Calculated properties

Task: estimate the PBEsol result for WMoC (P3m1).
Answer: energy of formation -0.09 eV/atom

Task: estimate the PBEsol result for GaAl2N3 (P3m1).
Answer: energy of formation -1.20 eV/atom

Task: estimate the PBEsol result for TlLiGe (#216).
Answer: energy of formation -0.10 eV/atom

Q: What does SevenNet-l3i5 (machine-learned potential) give for ordered Ge0.5Si0.5O2 (#65)?
A: The energy of formation is -2.10 eV/atom.